Simulation summary

## beta-silicon nitride, Pt replacing Si (Pt_Si), charge -2
DFT (r2SCAN) results
remark: the ground state's spin is unsure
Bader charge of Si (one atom 3.0 Å from the defect's centre): 3.08 e
Bader charge of N (one atom 3.0 Å from the defect's centre): -2.32 e
Bader charge of Si (mean over 2 atoms 3.1 Å from the defect's centre): 3.08 e
Bader charge of N (one atom 3.1 Å from the defect's centre): -2.31 e
Bader charge of N (one atom 3.2 Å from the defect's centre): -2.31 e
Bader charge of Si (mean over 2 atoms 3.3 Å from the defect's centre): 3.08 e

## cubic gallium arsenide, Si-Si pair (Si_Ga–Si_As), charge 0, atom: Si with 1 Si at 2.34 Å and 3 Ga at 2.40 Å, part of the defect
DFT (r2SCAN) results
Bader charge of Si (ground state): 0.08 e

## cubic yttrium oxide, Si-Al pair (Si_Y–Al_Y), charge -1, on the Y site with 6 O at 2.28 Å and the Y site with 6 O at 2.25 to 2.33 Å, atom: Si with 3 O at 1.73 to 1.81 Å, part of the defect
DFT (r2SCAN) results
Bader charge of Si (ground state): 1.74 e

## (2×2)-O/Ru(0001) (0.25 ML, hcp hollow), Si atom (bonded to 3 H and N, and to Ru of the surface) of intact adsorbed SiH3(NEt2), coverage 0.99 per nm²
r2SCAN on r2SCAN+rVV10 geometries results
remark: at best metastable, as a reacted form is lower
Bader charge of Si (ground state): 2.67 e
Bader charge of Si (with the core hole, counting its charge): 1.78 e
adsorbate's gain of Bader electrons with the core hole (which overstates the charge transfer): 0.58